{"formula": "(10-10) face of beta-Si3N4 bearing 4.5 NH2 and 4.5 NH species per square nanometre", "case": "surface N atom (bonded to 2 H, and to O of the adsorbate; donating an H bond to N; 0.6 Å above the adsorbate-free surface's top heavy atom) beside reacted O3 (split into H2NO (with NH2 from the slab, with no bond to the surface) and O2 (on Si)), at a coverage of 0.76/nm²", "xc": "r2SCAN ΔSCF on r2SCAN+rVV10 geometries", "remark": "its lab check passed, but had no case like this; other products may be lower", "initial-state term of ΔEB(N 1s) relative to the substrate line [eV]": 3.41}